First-principles data

r²SCAN gives TiFe4Au (F-43m) (remark: doubtful) a lowest optical phonon frequency at Γ (imaginary shown as negative) of 122.6 1/cm.